Computed values

* orthorhombic PdIrSi$_{2}$ in Pmn2$_{1}$: DFT-PBE density of states within about 0.4 eV of the Fermi level 0.192 states/eV per atom
* TiSnSe4 in P-3m1, Bi substituting for Se (next to 3 Sn), 25% Bi: r²SCAN+rVV10 density of states within about 0.4 eV of the Fermi level 0.417 states/eV per atom
* rhombohedral Al$_{4}$NiRu in R-3m: DFT-PBE density of states within about 0.4 eV of the Fermi level 0.493 states/eV per atom
* tetragonal Mo$_{4}$YN$_{5}$ in P4/mmm, neutral molybdenum-site vacancy, 30-atom cell: DFT-PBE density of states within about 0.4 eV of the Fermi level 0.532 states/eV per atom
* Ag in Fm-3m: DFT-PBEsol density of states within about 0.4 eV of the Fermi level 0.277 states/eV per atom, shear modulus (Hill average) 35.59 GPa, Young's modulus (Hill average) 97.10 GPa, elastic constant C11 144.6 GPa, elastic constant C12 106.6 GPa, elastic constant C44 54.09 GPa [experiment: shear modulus 27 GPa, Young's modulus 83 GPa (bulk reference value), C11 130.5 GPa (A1, single crystal, 77 K, adiabatic), C12 93.67 GPa (fcc, single crystal, 300 K), C44 46.1 GPa (A1, single crystal, 298 K, adiabatic)]
* orthorhombic Ti$_{3}$NbSi$_{4}$ in Pmmm, neutral titanium-site vacancy (site 3 of 3), 32-atom cell: DFT-PBE density of states within about 0.4 eV of the Fermi level 0.627 states/eV per atom
* B2 RuTi in Pm-3m, neutral ruthenium-site vacancy, 32-atom cell: DFT-PBE density of states within about 0.4 eV of the Fermi level 0.388 states/eV per atom
* tetragonal ordered Cu$_{2}$Sb$_{0.5}$As$_{0.5}$ in P4mm, neutral antimony-site vacancy, 24-atom cell: AM05 density of states within about 0.4 eV of the Fermi level 0.324 states/eV per atom
* WVS4 in P-6m2, Sb substituting for W, 1 in 4: DFT-r2SCAN density of states within about 0.4 eV of the Fermi level 0.305 states/eV per atom, spin polarisation near the Fermi level -21.02 %, net spin moment of the cell 3.761 μB, largest spin moment on one atom 0.891 μB
* monoclinic VTa$_{2}$TiO$_{8}$ in P2/m: DFT-r2SCAN density of states within about 0.4 eV of the Fermi level 0.352 states/eV per atom, spin polarisation near the Fermi level 69.99 %, largest spin moment on one atom 1.990 μB
* tetragonal Al$_{8}$CuCoRu$_{2}$ in P4/mmm: WC density of states within about 0.4 eV of the Fermi level 0.386 states/eV per atom
* potarite (HgPd) in P4/mmm, gallium atom occupying a mercury lattice site, 1 in 16: SCAN density of states within about 0.4 eV of the Fermi level 0.300 states/eV per atom
* monoclinic TaNb$_{2}$TiC$_{4}$ in P2/m, neutral tantalum-site vacancy, 32-atom cell: DFT-r2SCAN density of states within about 0.4 eV of the Fermi level 0.263 states/eV per atom
* monoclinic ordered W$_{0.6}$Mo$_{0.4}$Si$_{2}$ in C2/m, neutral molybdenum-site vacancy, 30-atom cell: DFT-r2SCAN (remark: doubtful: the average over energy may be far from the value at the Fermi level itself, and can even change the other way) density of states within about 0.4 eV of the Fermi level 0.152 states/eV per atom
* orthorhombic PdPtSi$_{2}$ in Pmn2$_{1}$, (1 0 0) slab, 3.6 Å film: DFT-PBEsol density of states within about 0.4 eV of the Fermi level 0.571 states/eV per atom
* cubic Sn$_{2}$CoMn in Fm-3m: DFT-PBEsol (remark: not the ground state) density of states within about 0.4 eV of the Fermi level 1.193 states/eV per atom, spin polarisation near the Fermi level -39.29 %, largest spin moment on one atom 2.532 μB
* TaSi3C4 in P3m1, N substituting for C (site 2 of 8), 12.5% N: WC density of states within about 0.4 eV of the Fermi level 0.195 states/eV per atom
* rhombohedral Cu$_{3}$InO$_{2}$ in R-3m, cadmium atom occupying an indium lattice site, 1 in 4: PW91 density of states within about 0.4 eV of the Fermi level 0.153 states/eV per atom
* rhombohedral In$_{4}$Ga$_{4}$SbAs$_{3}$Bi$_{4}$ in R3m: PBE+D3 density of states within about 0.4 eV of the Fermi level 0.144 states/eV per atom
* Y$_{2}$C$_{2}$IBr, neutral bromine-on-iodine antisite defect in a sheet, 24-atom cell: DFT-PBEsol density of states within about 0.4 eV of the Fermi level 0.270 states/eV per atom
* Remeika phase Sn$_{13}$Co$_{4}$La$_{3}$, aluminum atom occupying a tin lattice site (12-fold site), 1 in 26: DFT-PBEsol density of states within about 0.4 eV of the Fermi level 0.416 states/eV per atom
* Mn12Si3Ge in Pm-3m: DFT-PBEsol (remark: doubtful) density of states within about 0.4 eV of the Fermi level 0.830 states/eV per atom, spin polarisation near the Fermi level 73.56 %, largest spin moment on one atom 2.379 μB, energy of mixing from Mn3Si and Mn3Ge in the Fm-3m structure 2.498 meV/atom
* rhombohedral Al$_{3}$CuHf$_{2}$ in R-3m, silicon atom occupying an aluminum lattice site, 1 in 12: DFT-PBE density of states within about 0.4 eV of the Fermi level 0.630 states/eV per atom
* hexagonal Cd$_{3}$Sc in P6$_{3}$/mmc, neutral interstitial cadmium, 24-atom cell: DFT-r2SCAN density of states within about 0.4 eV of the Fermi level 0.482 states/eV per atom